revTPSS run on CsClF6 (space group R-3m) finished: average volume per atom = 18 Å^3/atom
r²SCAN+rVV10 run on InSbO3 (space group R3m), at 1.5 GPa finished: average volume per atom = 15 Å^3/atom
MACE-MPA-0 (machine-learned potential) run on WAs2 (space group P-6m2) (remark: without LO-TO splitting) finished: highest phonon wavenumber at q = 0 (without LO–TO splitting) = 277 1/cm
DFT-PBEsol run on Al3As2Sb (space group Cmc2_1) finished: calculated band-gap energy = 1.1 eV
DFT-HSE06 run on CsKPdGe2 (space group P-6m2) finished: average volume per atom = 44 Å^3/atom
DFT-PBEsol run on Cs2Rb2BeAsP (space group R3m), under biaxial strain of +2.25% in the (0001) plane finished: strain energy per atom = 3.823 meV/atom, average in-plane stress (σxx + σyy)/2 (tensile > 0) = 0.684 GPa
DD-r²SCANH run on BaSrCaMoO6 (space group F-43m) finished: calculated min. direct gap = 4.252 eV
optB86b-vdW run on Mg5TiSn2 (space group C222) finished: electronic density of states near the Fermi level (within about 0.2 eV) = 0.622 states/eV per atom, spin polarization near the Fermi level = -5.23 %, maximum local spin moment = 0.616 μ_B
HSE03 run on ordered Hf0.8Zr0.2S1.8Te0.2 (space group P3m1) finished: calculated band-gap energy = 0.0 eV
GW (G₀W₀@HSE06) run on Tl3VO4 (space group Imm2) finished: calculated min. direct gap = 4.247 eV
DFT-HSE06 run on ordered GeS0.5Se1.5 (space group C2) finished: calculated min. direct gap = 3.013 eV
DFT-r2SCAN run on ordered Mg0.5Zn0.5Se (space group R3m), at 3 GPa finished: average volume per atom = 23 Å^3/atom
DFT-r2SCAN run on WRuIrRh (space group Pmmm), constrained to the WRuIrCo lattice finished: calculated band-gap energy = 0.0 eV
rVV10 run on PdAuIn (space group Imma) finished: electronic density of states near the Fermi level (within about 0.2 eV) = 0.259 states/eV per atom
PET-OMAD-S (machine-learned potential) run on Ga5AlAs2Sb4 (space group P3m1) finished: bulk modulus = 52 GPa
PBEsol+DMFT run on ZnTiN2 (space group I-42d), +3% biaxial strain in the (001) plane finished: largest persistent d-electron local moment in the paramagnet = 0.000 μ_B, instantaneous d-shell moment (maximum over sites) = 1.338 μ_B
DFT-PBEsol run on SrTaIr (space group P4/nmm) finished: E_f = -0.3 eV atom⁻¹
HSE06+D3 run on HfPtS4 (space group P-3m1) finished: average volume per atom = 21 Å^3/atom
DFT-r2SCAN run on L12 HfIr3 finished: largest normal-mode wavenumber at the simulation cell's Brillouin-zone center = 193.0 1/cm, ν (Hill average) = 0.265, isotropic aggregate VP = 5.088 km/s, aggregate shear-wave velocity VS = 2.877 km/s, Debye temperature from elastic wave velocities = 383.6 K
DFT-HSE06 run on B2NP (space group Pmc2_1) finished: calculated min. direct gap = 1.964 eV
DFT-PBEsol run on LiLu2TaO6 (space group P2_1/c), constrained to the LiLa2TaO6 lattice (remark: without LO-TO splitting) finished: highest phonon wavenumber at q = 0 (without LO–TO splitting) = 704 1/cm
MACE-MPA-0 (machine-learned potential) run on BaAl2O4 (space group Ama2), +2% biaxial strain in the (001) plane, other dimensions held finished: strain energy per atom = 7.908 meV/atom, average in-plane stress (σxx + σyy)/2 (tensile > 0) = 3.890 GPa
rev-vdW-DF2 run on CdAt2 (space group I-42d) finished: average volume per atom = 45 Å^3/atom
DFT (LDA) run on SrIn2I4 (space group C2/m), -2.4% biaxial strain parallel to (010), zero out-of-plane strain finished: calculated min. direct gap = 2.275 eV